First-principles data

## RbMgAgTe₂ (Cmme)
MS2 results
remark: doubtful: it includes the strain energy of another functional's geometry
formation energy: -0.74 eV per atom

## Sr₂MoO₅ (I4mm)
HSE06 results
formation energy: -2.52 eV per atom

## SrPd₂In (Pmmn)
SevenNet-l3i5 (machine-learned potential) results
formation energy: -0.65 eV per atom

## In₂GeS₄ (I4̄m2)
PET-OMat-S (machine-learned potential) results
formation energy: -0.35 eV per atom

## Fe₆AlGaSi₄ (P6/mmm)
r²SCAN+rVV10 results
formation energy: -0.19 eV per atom

## BaSrGa₄O₈ (P1)
HSE06 results
remark: doubtful: it includes the strain energy of another functional's geometry
formation energy: -2.34 eV per atom

## SnGeSe2 (Imma)
PET-OMAD-S (machine-learned potential) results
formation energy: -0.33 eV per atom

## stannite Cu2CdSnSe4 (I-42m)
PET-MAD-S 1.6+D3(BJ) (machine-learned potential) results
formation energy: -0.43 eV per atom

## Ti₂Pd₂GaSb (Ama2)
HSE06 results
formation energy: -0.73 eV per atom

## AuZn5 (P21/m)
PET-OMAD-S (machine-learned potential) results
remark: doubtful: it relaxed to a cell whose proportions differ from the given one's by over 8%
formation energy: -0.11 eV per atom

## Y₆C₂N (C2/m)
SevenNet-l3i5 (machine-learned potential) results
formation energy: -0.61 eV per atom

## Mg2Ga2Te2Se3 (P-3m1)
SevenNet-l3i5+D3(BJ) (machine-learned potential) results
formation energy: -0.68 eV per atom

## AgCu₅ (R32)
r2SCAN results
formation energy: 0.09 eV per atom

## Y₂HgAl (P4/mmm)
PBEsol results
formation energy: -0.52 eV per atom

## ordered Sn₀.₅Ge₀.₂₅Si₀.₂₅ (R3m)
PBEsol results
formation energy: 0.12 eV per atom

## Ti₃CrTe₆ (R3̄)
PET-OMat-S (machine-learned potential) results
formation energy: -0.60 eV per atom

## Au₂CdGeS₄ (Amm2)
MACE-MPA-0 (machine-learned potential) results
remark: doubtful: it relaxed to a cell whose proportions differ from the given one's by over 8%
formation energy: -0.14 eV per atom

## BaAl₂ZrO₆ (I4̄2m)
LAK results
remark: doubtful: it includes the strain energy of another functional's geometry
formation energy: -3.19 eV per atom

## germanium carbide (R3m)
MS2 results
remark: doubtful: it includes the strain energy of another functional's geometry
formation energy: 0.41 eV per atom

## HfPt2 (I4/mmm)
r²SCAN+rVV10 results
formation energy: -1.10 eV per atom

## PtPd₃Ga₄ (R3)
LDA results
remark: doubtful: it includes the strain energy of another functional's geometry
formation energy: -0.71 eV per atom

## Nb6AgAu3 (Amm2)
r²SCAN+SOC results
formation energy: -0.14 eV per atom

## ordered Zr₀.₈Ti₀.₂Se (C2/m)
BLYP results
remark: doubtful: it includes the strain energy of another functional's geometry
formation energy: -1.09 eV per atom

## W₃Pt₂ (P6₃/mmc)
PBEsol results
formation energy: 0.74 eV per atom

## Ta₄Ti₅ (I4/mmm)
SCAN results
remark: doubtful: it includes the strain energy of another functional's geometry
formation energy: 0.09 eV per atom

## Ba2PbBr3I3 (P3)
r2SCAN results
formation energy: -1.99 eV per atom

## Fe4IrCd5 (P4/mmm)
SevenNet-l3i5 (machine-learned potential) results
formation energy: 0.40 eV per atom

## Pb₅Sn₃ (P4/mmm)
rev-vdW-DF2 results
formation energy: 0.02 eV per atom

## MnCoPt₆Ni₆ (Cm)
PBEsol results
formation energy: 0.00 eV per atom

## C26H26Br2N2O3 (P-1)
MS0 results
remark: doubtful: it includes the strain energy of another functional's geometry
formation energy: -0.13 eV per atom

## ordered CdS₀.₇₅Se₀.₂₅ (Pmn2₁)
MS1 results
remark: doubtful: it includes the strain energy of another functional's geometry
formation energy: -0.63 eV per atom

## TiNi6Pb (P4/mmm)
r2SCAN results
formation energy: -0.14 eV per atom